First-principles data

Crystal; Space group; Case; Functional; Remark; Result
OH⁻-mediated Si–N bond breaking in the Si(NH2)3-NH2 cluster model of silicon nitride in water; -; A-type (associative) path, +1 explicit H2O, 1 M etchant; ωB97M-V/SMD//B3LYP-D4; "this method missed its lab check; a structure keeps a stray imaginary mode; with so few waters the separated reactants lie too high, so the etchant seems too reactive"; reactant-complex free energy at 25 °C, referenced to the free reactants 22.4 kJ mol⁻¹
m-hafnium(IV) oxide; -; defect pair of C at the O position and Zr at the Hf position (C_O–Zr_Hf), charge -1, spin 1/2, on the O site with 4 Hf at a mean 2.20 Å, about C1 symmetry, nucleus: O with 3 Hf at 2.04 to 2.15 Å, 2.92 Å from the atom with the most spin; DD-PBE0 on HSE06 geometries; this charge is never the stable one; "isotropic hyperfine interaction with the oxygen-17 nucleus -7.40 MHz; ¹⁷O anisotropic hfi parameter (A∥ − a)/2 -3.81 MHz; ¹⁷O quadrupole coupling constant -0.73 MHz; Voronoi atomic spin population ρ 0.024 electrons"
am-In2O3; -; "O atom (bonded to 4 In; 3.26 Å from the defect) at an O vacancy (charge 0; the missing O was bonded to 4 In; nearest metals In at 2.0 Å, In at 2.2 Å, In at 2.5 Å, In at 2.5 Å and In at 3.4 Å)"; LAK on r²SCAN geometries; "such values missed their lab check; a learned potential made the glass; it may ionize in a larger cell"; NQCC C_Q for ¹⁷O 2.00 MHz
zinc-blende gallium monoarsenide; -; Ti interstitial (Ti_i), 1 × 10^20 defects per cm^3, each with charge +1 and 3 unpaired electrons, no phonon scattering by free carriers; HSE06 (partly with r²SCAN force constants) + T-matrix and Boltzmann transport; "the same calculation in r2SCAN missed its lab check on dopants that give free carriers; the defect's scattering is probably a little low; leaves out scattering by the defect's spin or reorientation"; "average rate of phonon scattering by defects at 0.5 THz 0.017 ns⁻¹; average rate of phonon scattering by defects at 1 THz 0.34 ns⁻¹; average rate of phonon scattering by defects at 1.5 THz 2.9 ns⁻¹; average rate of phonon scattering by defects at 2 THz 35 ns⁻¹; average rate of phonon scattering by defects at 3 THz 83 ns⁻¹; average rate of phonon scattering by defects at 4 THz 51 ns⁻¹"
p(2×2)-reconstructed Ge(100) slab (initially adsorbate-free, tilted dimers) with O added at a surface density of 3.1 nm⁻²; -; recoil ejection of Ge from the surface, kick along the outward normal to the Ge atom, which has 1 Ge-Ge and 3 Ge-O bonds to the surface and is outermost, 1.28 nm² cell at 0 K, one trajectory after a recoil of 4.322 eV; r²SCAN molecular dynamics; may be off, as the trajectory didn't conserve energy well; rise in potential energy 235.39 fs into the simulation 3.41 eV
Ru(0001), with a full layer of H in fcc hollows; -; "Hf atom (in a molecule with no bond to the surface; bonded to 4 O) of intact adsorbed Hf(OMe)4, coverage 0.99 per nm²"; r²SCAN+rVV10; -; "d_min(Hf–O) 1.90 Å; longest Hf-O bond distance 1.93 Å; Δz above the uppermost heavy atom of the adsorbate-free surface 4.0 Å"
(111) BaF2; -; reaction Ba* + 2 F* + C2H6(g) → Ba vacancy + BaF(C2H5)(g) + HF(g) at a top Ba atom (originally bonded to 7 F), 1.48 nm² surface cell; HSE06-D3(BJ)//r²SCAN+rVV10; r2SCAN+rVV10 missed its lab check on which materials etch; overall reaction energy per removed atom 8.71 eV
H abstraction from CH3CH(CH3)OH* forming CH3CH(CH3)O* and H* on Rh(111) functionalized with 1.9 acac per nm²; -; 1.57 nm² cell, acac: acetylacetonate; harmonic transition-state theory on RPBE//rev-vdW-DF2; "the barrier may be too high, as the path starts above the reactants' lowest state; any barrier to entering the layer is left out; may be too fast, as any rise to the separated fragments isn't counted"; log10(reaction probability per collision from the gas) at 300 °C, site blocking by the layer ignored -16.2
C at an interstitial site near the interface between (1-100)-oriented 4H-SiC and its SiO2 overlayer; -; in a-SiO2, 1.1 Å from interface 1, nearest neighbours 1 C + 1 O (q = +2) and 1 O + 2 Si (q = -2); HSE06; "one site in one model; includes a wider rearrangement of the stack; its rebonding leaves an atom further out short of a bond; the defect moves or rebonds away from this site; its depth differs with its charge; this method missed its lab check; includes rebonding"; "fixed-geometry +1 → 0 level above the valence-band edge of 4H-SiC 1.85 eV; E_relax after vertical transition (+1 → 0) 0.23 eV; E_relax after vertical transition (0 → +1) 0.84 eV; ΔQ (+1/0) 27.2 amu^½ Å"
4H-carborundum; P6_3mc; defect pair of Cl at the C position and vanadium at the Si position, on the quasi-cubic site of C and the quasi-cubic site of Si, net spin 1 μB at charge +3 and 2 μB at charge +2; DD-r²SCAN; such values missed their lab check; "vertical emission energy for recombination of a conduction band electron with the defect in charge state +3 2.31 eV; Franck-Condon photoionization energy for electron release from charge +2 3.29 eV; vertical luminescence energy for valence-band hole capture, initial defect charge +2 0.21 eV; vertical absorption energy for exciting a valence band electron to the defect at charge +3 1.20 eV"
aqueous-phase scission of the indium–oxygen bond in In(OH)F(H2O)-OIn(OH)2(H2O) (a molecular model for In2O3) by the F⁻ ion; -; 3 additional explicit H₂O, etchant at 1 mol L⁻¹, path starting with binding of the new group at the metal center; r²SCAN-D4/SMD//B3LYP-D4; "this method missed its lab check; includes the metal's uptake of water; the metal may hold too few waters; forms with a further bridge, which can be much lower, were left out"; "reactant-complex free energy at 25 °C, referenced to the free reactants -65.0 kJ mol⁻¹; G_rel of the product complex (25 °C, reference: infinitely separated reactants) -39.8 kJ mol⁻¹"
reaction Ir(PF3)* → Ir* + PF3* on Si-terminated IrSi(011) (axes b < a < c) precovered with 10.2 P per nm²; -; surface cell area 1.57 nm²; rev-vdW-DF2; this method missed its lab check on clean surfaces' barriers; "barrier height from the adsorbed reactant to the transition state 1.64 eV; ΔE_TS relative to the clean surface (gas-phase reference for both) -0.54 eV"
Si-doped GaAlAs2 (P-4m2, 1.4×10²¹ cm⁻³, 12.5% of Ga sites substituted); -; ordered alloy, neutral dopants in a periodic supercell, undoped r2SCAN lattice parameters, without SOC; TASK on r²SCAN geometries; the same calculation in HSE06 missed its lab check; "c-axis optical effective mass of the undoped host at the same electron density in the rigid-band approximation 0.422 m₀; m*_opt ⊥ c (undoped host, rigid bands, same n) 0.364 m₀"
Cu substituting for Al at the (112)[1-10] symmetric tilt grain boundary in θ-CuAl2; -; 1.21 solute atoms per nm²; PBEsol; "not checked against measurements; may include another fault beside the boundary; a lower structure may exist"; E_seg (best site, relative to the matching site in bulk CuAl2, negative if bound) -0.75 eV
attack of the F⁻ ion on Si(SiH3)3–Cl (a cluster mimicking halogen-etched silicon) with Si–Cl bond cleavage under aqueous conditions; -; associative attack at 1 molar etchant, with 4 more water molecules included explicitly; ωB97M-V/SMD//B3LYP-D4; "this method missed its lab check; the change with temperature is unreliable; rough, as its top isn't a saddle"; "activation free energy at 80 °C (largest rise from the reactants or any earlier minimum) 37.0 kJ mol⁻¹; log10 of the Eyring rate constant per bond (s⁻¹) at 80 °C and 1 M etchant 7.4"
InGaZnO4 in non-crystalline form; -; reaction Zn-O + H2 → Zn-H + H-O of one molecule with one Zn-O bond, 3 typical bonds, averaged; r²SCAN on r²SCAN+rVV10 geometries; "barely checked against measurements; a learned potential made the glass; probably about 0.2 eV too low, to judge by coupled cluster on molecules; the search is unsure in glasses with a metal; reducing the cations instead may be far more favourable"; TS energy (relative to the isolated molecule and bare glass) 1.66 eV